Computed values

According to GGA-PBEsol, NbSi2C2Sn (Imm2) (at 3 GPa) has a DOS near E_F (about ±0.2 eV) of 0.431 states/eV per atom.
At the r²SCAN+rVV10 level, VSSe (P-6m2) shows a DOS near E_F (about ±0.2 eV) of 0.241 states/eV per atom, a spin polarisation near the Fermi level of -27.07 % and a largest atomic spin magnetic moment of 1.029 Bohr magnetons.
At the r²SCAN+rVV10 level, rock-salt SnAs (Fm-3m) (remark: doubtful) shows a DOS near E_F (about ±0.2 eV) of 0.315 states/eV per atom.
According to WC, W3GeSi5 (Imm2) (+0.8% biaxial strain in the (001) plane) (remark: doubtful) has a DOS near E_F (about ±0.2 eV) of 0.103 states/eV per atom.
According to GGA-PBEsol, ZrAg (Pm-3m) has a DOS near E_F (about ±0.2 eV) of 1.510 states/eV per atom, a mean Fermi velocity ⟨v_F⟩ of 2.946 10⁵ m/s and a ΔE relative to P4/nmm of 148.3 meV per atom.
According to WC, rhombohedral C4NbZr3 (R-3m, no. 166) ((0001) plane strained biaxially by -1%) has a DOS near E_F (about ±0.2 eV) of 0.272 states/eV per atom.
At the GGA-PBEsol level, trigonal C2GePb3 (P3m1, no. 156) (remark: doubtful: the k-mesh, or the interpolation on it, may be too coarse) shows a DOS near E_F (about ±0.2 eV) of 0.228 states/eV per atom.
At the r²SCAN level, Ru2Ni2SiGe3 (Pm) (remark: doubtful) shows a DOS near E_F (about ±0.2 eV) of 0.168 states/eV per atom.
According to GGA-PBE, orthorhombic B2FeMoW (Cmmm, no. 65) has a DOS near E_F (about ±0.2 eV) of 0.504 states/eV per atom, a spin polarisation near the Fermi level of -33.24 % and a largest atomic spin magnetic moment of 1.543 Bohr magnetons.
At the WC level, rhombohedral AgCuNi4Sn2 (R3m, no. 160) shows a DOS near E_F (about ±0.2 eV) of 0.539 states/eV per atom.
According to GGA-PBEsol, rhombohedral Bi2LaO6Ru (R3, no. 146) has a DOS near E_F (about ±0.2 eV) of 0.491 states/eV per atom, a spin polarisation near the Fermi level of -97.44 % and a largest atomic spin magnetic moment of 0.838 Bohr magnetons.
At the optB86b-vdW level, monoclinic GeSi3Ti3Zr (Pm, no. 6) shows a DOS near E_F (about ±0.2 eV) of 0.368 states/eV per atom.
According to GGA-PBEsol, trigonal ClNNi2 (P3m1, no. 156) has a DOS near E_F (about ±0.2 eV) of 0.779 states/eV per atom and a mean Fermi velocity ⟨v_F⟩ of 2.480 10⁵ m/s.
According to RPBE, TiVO4 (Cmmm) has a DOS near E_F (about ±0.2 eV) of 0.492 states/eV per atom, a spin polarisation near the Fermi level of 99.87 % and a largest atomic spin magnetic moment of 0.954 Bohr magnetons.
According to GGA-PBE, Cr (Im-3m) has a DOS near E_F (about ±0.2 eV) of 0.700 states/eV per atom, a mean Fermi velocity ⟨v_F⟩ of 5.234 10⁵ m/s, a shear modulus (VRH average) of 127.8 GPa, an E_Hill of 329.2 GPa, an elastic stiffness constant C11 of 496.6 GPa and an elastic stiffness constant C12 of 141.0 GPa. As measured, Cr (Im-3m) has a shear modulus of 115 GPa (polycrystal, 298 K), a Young's modulus of 277 GPa, a C11 of 346 GPa (single crystal) and a C12 of 67.8 GPa (single crystal, 293 K).
At the LDA level, rhombohedral AlSb (R-3m, no. 166) (under 2 GPa) shows a DOS near E_F (about ±0.2 eV) of 0.510 states/eV per atom and a mean Fermi velocity ⟨v_F⟩ of 13.71 10⁵ m/s.
According to GGA-PBE, B2 YMg (Pm-3m) has a DOS near E_F (about ±0.2 eV) of 1.257 states/eV per atom and a mean Fermi velocity ⟨v_F⟩ of 2.959 10⁵ m/s.
According to LDA, PdBr2 (R-3m) (on the lattice of NiBr2) has a DOS near E_F (about ±0.2 eV) of 1.375 states/eV per atom, a mean Fermi velocity ⟨v_F⟩ of 2.887 10⁵ m/s, a shear modulus (VRH average) of 9.68 GPa, an E_Hill of 27.21 GPa, an elastic stiffness constant C11 of 72.28 GPa and an elastic stiffness constant C12 of 48.60 GPa.
At the GGA-PBE level, tetragonal Co2NiPt (P4mm, no. 99) shows a DOS near E_F (about ±0.2 eV) of 1.155 states/eV per atom, a mean Fermi velocity ⟨v_F⟩ of 2.187 10⁵ m/s, a spin polarisation near the Fermi level of -77.27 % and a largest atomic spin magnetic moment of 1.974 Bohr magnetons.
According to SCAN, cubic ordered Mg0.75Cd0.25 (Pm-3m, no. 221) (+2.4% axial strain along [001] at fixed cross-section) has a DOS near E_F (about ±0.2 eV) of 0.395 states/eV per atom and a mean Fermi velocity ⟨v_F⟩ of 10.54 10⁵ m/s.
According to MS2, rhombohedral FeNi (R-3m, no. 166) has a DOS near E_F (about ±0.2 eV) of 0.941 states/eV per atom, a mean Fermi velocity ⟨v_F⟩ of 3.558 10⁵ m/s, a spin polarisation near the Fermi level of -68.23 % and a largest atomic spin magnetic moment of 2.744 Bohr magnetons. In the lab, Fe0.5Ni0.5 (alloy, Fm-3m) shows an ordered moment of 2.54 μB (single crystal, for Fe, 300 K, disordered, neutron scattering).
According to GGA-PBE, Zr2NS (R-3m) has a DOS near E_F (about ±0.2 eV) of 0.387 states/eV per atom and a mean Fermi velocity ⟨v_F⟩ of 5.673 10⁵ m/s.
At the WC level, orthorhombic Cl3Cu2P3Ta2 (Amm2, no. 38) shows a DOS near E_F (about ±0.2 eV) of 0.438 states/eV per atom.
According to r²SCAN+rVV10, trigonal MoS3SeTa (P3m1, no. 156) has a DOS near E_F (about ±0.2 eV) of 0.390 states/eV per atom.
According to optB88-vdW, monoclinic GeSi3Ti2Zr2 (Pm, no. 6) ([100]–[001] shear strain: +1.5%) has a DOS near E_F (about ±0.2 eV) of 0.284 states/eV per atom.
According to WC, Cu2PbP2Cl2 (Fmm2) has a DOS near E_F (about ±0.2 eV) of 0.328 states/eV per atom.
According to SCAN, a sheet of NbSe2 (+2% uniaxial strain along a shortest lattice vector, other dimensions held) has a DOS near E_F (about ±0.2 eV) of 0.909 states/eV per atom.
According to LDA, Ag (Fm-3m) has a DOS near E_F (about ±0.2 eV) of 0.256 states/eV per atom, a mean Fermi velocity ⟨v_F⟩ of 14.47 10⁵ m/s, a shear modulus (VRH average) of 38.43 GPa, an E_Hill of 105.3 GPa, an elastic stiffness constant C11 of 161.7 GPa and an elastic stiffness constant C12 of 121.0 GPa. Experiment gives it a shear modulus of 30.3 GPa (293 K, isotropic aggregate), a Young's modulus of 82.7 GPa (293 K, isotropic aggregate), a C11 of 120 GPa (fcc, single crystal, 298 K) and a C12 of 90.7 GPa (fcc, single crystal, 298 K, adiabatic).
At the GGA-PBE level, tetragonal Mo2NSi (P4/mmm, no. 123) shows a DOS near E_F (about ±0.2 eV) of 0.963 states/eV per atom and a mean Fermi velocity ⟨v_F⟩ of 3.260 10⁵ m/s.
At the RPBE+D3 level, monoclinic Ge2Se3Te3Zn2 (Cm, no. 8) (remark: doubtful) shows a DOS near E_F (about ±0.2 eV) of 0.339 states/eV per atom.
According to LDA, Li2AsCl (P-6m2) (at 8 GPa) has a DOS near E_F (about ±0.2 eV) of 0.117 states/eV per atom.
According to GGA-PBE, Mo (under 5 GPa) has a DOS near E_F (about ±0.2 eV) of 0.618 states/eV per atom and a mean Fermi velocity ⟨v_F⟩ of 7.995 10⁵ m/s.